Simulation summary

| Compound | Symmetry | System | Method | Remark | Result |
|---|---|---|---|---|---|
| 4H-silicon carbide | P6$_{3}$mc, no. 186 | Pd substituting for Si (PdSi), at the h site of Si, total magnetic moment 2 μ_B for q = 0 and 3 μ_B for q = -1 | HISS | - | ΔQ (0/-1) 0.67 amu^½ Å; largest single-atom relaxation between charge states 0 and -1 0.09 Å |
| a-InGaZnO$_{4}$ at a low density of 5.24 g/cm³ | - | O atom (bonded to 2 Ga and 1 Zn; 3.88 Å from the defect) at interstitial H (charge -1; as H on metal; nearest metals Ga at 1.5 Å, Zn at 2.7 Å, Ga at 2.8 Å, Ga at 3.0 Å and In at 3.0 Å) | HSE06 on r²SCAN geometries | such values missed their lab check; a learned potential made the glass; usually not the lowest form at this charge | ¹⁷O quadrupole coupling C_Q (eQV_zz/h) 5.02 MHz |
| amorphous Al2O3 with 7.2 OH per nm² | - | inhibitor layer of acetylacetone (enol) (bound by Hacac + OH* → C5H7O2* + H2O), 1.11 nm² cell | r²SCAN+rVV10 | this method missed its lab check on layers' densities and losses; one patch of a glass that a learned potential made; the slab has a lower form | incremental reaction energy per molecule from 0 to 0.9 molecules per nm² -0.67 eV; incremental reaction energy per molecule from 0.9 to 1.8 molecules per nm² -0.56 eV; incremental reaction energy per molecule from 1.8 to 2.7 molecules per nm² -0.07 eV; incremental reaction energy per molecule from 2.7 to 3.6 molecules per nm² 0.06 eV; incremental reaction energy per molecule from 3.6 to 4.5 molecules per nm² 1.08 eV |
| monoclinic HfO2 | P21/c | interstitial C, net spin 1 μB at charge -3 and 0 μB at charge -4, in a metastable form at charge -4 | DD-r²SCAN | one charge is never the lowest (negative U); the same atoms are lower as another defect | ΔQ (-3/-4) 7.90 amu^½ Å; largest single-atom relaxation between charge states -3 and -4 0.47 Å |
| fluorine substituting for oxygen in amorphous gallium zinc oxide with Ga:Zn = 1:2 | - | site: O, original bonds: Zn 1.90/1.92/1.95/2.04 Å, Fermi level: CBM, reference states: ½F$_{2}$ and ½O$_{2}$ | HSE06 (relaxed in HSE06) | a learned potential made the glass; not checked against measurements; one site in one model; the ion has left its site, so it's more like an interstitial near a neutral vacancy | E$_{form}$, charge state -1 0.02 eV |
| product complex in the Mo(SiH$_{3}$)Cl$_{3}$ + SiH$_{3}$Cl silylation channel of the gas-phase MoCl$_{4}$ + Si$_{2}$H$_{6}$ reaction | - | triplet spin state | ωB97X-D3(BJ) | - | Mo-Cl internuclear distance for the bond broken in going from reactants to products 2.67 Å; Mo-Cl MBO (bond broken on reaction) 0.37; interatomic distance for the Si–Si bond that undergoes cleavage 3.92 Å; Mayer bond order of the breaking Si–Si bond 0.00; Mo-Si internuclear distance for the bond formed in going from reactants to products 2.49 Å; MBO of the Mo–Si bond that forms in the reaction 1.01 |
| hydroxylated α-cristobalite SiO$_{2}$(101) (single silanols, 4.9 OH/nm²) | - | band of the antisymmetric C-H stretch of CH3 bonded to N (the 3rd highest in wavenumber of 3 such; one mode per cell) at the reacting site after the step O-H* + Hf(NEtMe)4 → O-Hf(NEtMe)3* + HNEtMe, 1.6 nm² per periodic cell | r²SCAN+rVV10 | such values missed their lab check in r2SCAN+rVV10; the product may have lower forms | harm. freq. 2964 cm^-1; Morse-corrected vibrational frequency 2825 cm^-1; harmonic vibrational frequency upon H-to-D isotopic substitution 2196 cm^-1 |
| dissociative electron ionisation of an isolated TaCl$_{3}$(OH) molecule giving neutral TaCl$_{2}$(OH), Cl⁺ and 2 outgoing electrons | - | - | B2GP-PLYP-D3(BJ)//ωB97X-D3(BJ) | not checked against measurements; a ground state's spin is unsure | minimum energy thermochemically required for the reaction at 0 K 17.20 eV |
| L12 Zr$_{3}$Al | - | - | HSE06 | not checked against measurements | G/A (ballistic) across (001) 0.515 ×10¹⁵ S/m²; G/A (ballistic) across (110) 0.513 ×10¹⁵ S/m²; G/A (ballistic) across (111) 0.497 ×10¹⁵ S/m²; orientation-averaged ballistic conductance per unit area 0.512 ×10¹⁵ S/m² |
| one Ru atom on free-standing pristine monolayer WSe$_{2}$ in the 1H phase, under 2% biaxial tension | - | - | rev-vdW-DF2 on r²SCAN+rVV10 geometries | not checked against measurements | ΔE‡ for passage through the sheet from the most stable site 0.93 eV |
| gas-phase reaction Al(CH3CH(CH3)O)(CH3)2 + Si(OH)(OSiH3)3 → Al(CH3CH(CH3)O)(CH3)(OH) + Si(CH3)(OSiH3)3 | - | second reactant: a molecular model of a lone silanol; surface modeled: silica | CCSD(T)//ωB97X-D3(BJ) | not checked against measurements | ΔH$_{rxn}$ at 298 K -32.2 kJ/mol |
| N_O substitution in the W(110)/amorphous SiO$_{2}$/W(110) sandwich containing 1.8 extra O per nm² | - | in amorphous SiO$_{2}$, 9.2 Å from the outermost electrode layer at interface 1, site with 2 Si nearest neighbours, areal density 8.8×10¹³ cm⁻² | r²SCAN | one site in one model; a lone defect's would differ; not checked against measurements | formation energy at the Fermi energy of the electrode, using N$_{2}$ and O$_{2}$ molecules as chemical potential references 4.47 eV |